Lu4CuFe2O12 (C2) was studied in r2SCAN+U, where its E_form equals -2.55 eV/atom.
Ni3O2(PO4) (P-3m1) was studied in PBE, where its bulk modulus K equals 156 GPa.
Within r2SCAN linear response, Monte Carlo, cubic Sr2CrOsO6 (transition: Curie) is found to have a Curie temperature from linear-response exchange parameters of 604 K. In experiments on it, the Curie temperature is 725 K (double perovskite).
Within DD-r2SCANH with spin-orbit coupling, PtS (P4_2/mmc) is found to have a lowest direct band-to-band transition energy minus band gap in DD-r2SCANH of 0.08 eV.
Within HSE06, cubic double perovskite Sr2AlNbO6 is found to have a total magnetic moment per atom of 0.00 Bohr magnetons per atom.
Within r2SCAN, Ti3P (Pm-3n) is found to have a total magnetic moment per atom of 0.00 Bohr magnetons per atom.
NiSc4BN4 (P4/nmm) was studied in PBE, where its total magnetic moment per atom equals 0.00 Bohr magnetons per atom.
Within r2SCAN, CoO2H (R-3m) (no spin) is found to have an E_form of -1.24 eV/atom.